orthorhombic O2Si(010) [Pna2_1, No. 33], 14.2 Å thick; r2SCAN; electron affinity 3.76 eV; vs measured: O2Si (phase not stated): electron affinity 0.9 eV
Mg2SnS3 [P-3m1], (10-10) surface, 6.6 Å film; optB86b-vdW; electron affinity 3.71 eV
LaLuO3, (11-20) slab, thickness t ≈ 8 Å (ordered-cell indices), Y substitution at the outermost La sites; RPBE; electron affinity 1.74 eV
trigonal Cd2SeTe(11-20) [P3m1, No. 156], 4.4 Å thick; HSE06@PBE; electron affinity 3.26 eV
monoclinic As4S3Se3 [Cm, No. 8], 2D sheet, 1 monolayer; LDA; electron affinity 4.74 eV
Si-I(110), 7.7 Å layer with hydrogen surface passivation; PBEsol; electron affinity 3.63 eV
rock salt NSc(001) [Fm-3m, No. 225], 11.3 Å thick; HSE03; electron affinity 3.14 eV
theta-Al2O3(100) [C2/m, No. 12], 17.3 Å thick; PBEsol; electron affinity 2.60 eV; vs measured: Al2O3 (phase not stated): electron affinity 1.92 eV
arsenopyrite (AsFeS), (010) surface, 14.0 Å thick; PBE (remark: doubtful); electron affinity 4.65 eV
trigonal CdMg2O4Zn(11-20) [P3m1, No. 156], 5.0 Å thick; PBE; electron affinity 3.86 eV
rhombohedral AlInO3(11-20) [R3m, No. 160], 11.5 Å thick; HSEsol; electron affinity 4.50 eV
monoclinic Ga6Se5Te [Cm, No. 8], 2D sheet, 1 monolayer; HSE06@PBE (remark: doubtful); electron affinity 3.36 eV
ZnO [F-43m], (110) surface, 6.5 Å film; PBE0@PBE; electron affinity 4.21 eV; vs measured: ZnO (P63mc): electron affinity 4.35 eV (approximate)
rhombohedral Ga2SeTe [R3m, No. 160], 2D sheet, N = 3 layers; PBE+D3(BJ) (remark: doubtful); electron affinity 3.86 eV
GaS, neutral S vacancy (V_S) in a sheet, supercell of 36 atoms; PBE+D3(BJ); electron affinity 4.76 eV
InGaAlN3 [P21], (100) surface, 9.8 Å film; PBEsol; electron affinity 4.15 eV
rhombohedral HfSSe [R3m, No. 160], 2D sheet, N = 3 layers; PBE0@PBE (remark: doubtful); electron affinity 5.43 eV
trigonal In2NP(11-20) [P3m1, No. 156], 9.5 Å thick; PBE; electron affinity 4.58 eV
rhombohedral PbSb2Te4 [R-3m, No. 166], 2D sheet, N = 2 layers; LDA; electron affinity 4.68 eV
SnHfO4 [I41md], (110) surface, 9.7 Å film; revTPSS; electron affinity 5.22 eV
CdI2-type O2Pt, 2D sheet, N = 2 layers; r2SCAN; electron affinity 5.43 eV
trigonal AsGa3Sb2(11-20) [P3m1, No. 156], 8.5 Å thick; PBEsol; electron affinity 4.02 eV
C [Fd-3m], (111) surface, 10.3 Å film, hydrogen-capped; HSE06@PBE; electron affinity 0.68 eV
CrSiTe3, 2D sheet; HSEsol; electron affinity 4.37 eV